First-principles data

## hexagonal Mo4GaGeC2 [P-6m2]
r2SCAN results
heat of formation: -0.1 eV atom⁻¹

## PbSiH2F8 [C2/m]
r2SCAN+rVV10 results
heat of formation: -2.6 eV atom⁻¹

## monoclinic IrZn [C2/m]
r2SCAN results
heat of formation: -0.2 eV atom⁻¹

## La6Os2PtBr3 [C2/m]
r2SCAN+rVV10 results
heat of formation: -1.2 eV atom⁻¹

## trigonal Au3In2 [P-3m1]
r2SCAN results
heat of formation: -0.2 eV atom⁻¹

## orthorhombic La5In2Ge2 [Cmce]
r2SCAN results
heat of formation: -0.7 eV atom⁻¹

## monoclinic Sc5Se8 [C2/m]
r2SCAN+rVV10 results
heat of formation: -1.8 eV atom⁻¹

## monoclinic AgGaO(SO4) [C2/c]
r2SCAN results
heat of formation: -1.4 eV atom⁻¹

## monoclinic Ti8CoSb2 [C2/m]
r2SCAN results
heat of formation: -0.3 eV atom⁻¹

## orthorhombic Sr6CuZn5 [Cmmm]
r2SCAN results
heat of formation: -0.1 eV atom⁻¹

## orthorhombic TiTa2Rh3 [Cmmm]
r2SCAN results
heat of formation: -0.6 eV atom⁻¹

## monoclinic Ag5Mn3Cl16 [Cm]
r2SCAN+U+rVV10 results
heat of formation: -0.9 eV atom⁻¹

## orthorhombic Fe3Ni3Rh2 [Pmmm]
r2SCAN results
heat of formation: -0.1 eV atom⁻¹

## monoclinic K2HAsO4·6H2O [Cc]
r2SCAN results
heat of formation: -1.3 eV atom⁻¹

## orthorhombic Ni5Ag3 [Cmmm]
r2SCAN results
heat of formation: 0.3 eV atom⁻¹

## tetragonal V5Cr4Co [P4/mmm]
r2SCAN results
heat of formation: 0.0 eV atom⁻¹